A Zn atom (with a share of the trapped electrons; neighbours O at 1.89, 1.98 and 2.00 Å; nearest metal In at 2.68 Å; 2.27 Å from the defect) at an O vacancy holding one H (charge -1; as H on metal; the missing O was bonded to 1 In, 1 Ga and 2 Zn; nearest metals Ga at 2.0 Å, In at 2.1 Å, Zn at 2.3 Å, Zn at 2.4 Å and In at 3.6 Å) in amorphous InGaZnO4 was studied in LAK ΔSCF on r2SCAN geometries (remark: not checked against measurements; a learned potential made the glass; it may ionize in a larger cell; metals trap two of the electrons, and in HSE06 such forms are almost never as stable as charge +1; without the cell's charged background, about 0.2 eV higher per unit of positive charge), where its zinc 2p core-level binding energy minus its mean value in the film without defects equals -0.59 eV.